DFT (r2SCAN) run on HgZnSe2 (Pmc21) finished: volume per atom = 26.0 Å³ per atom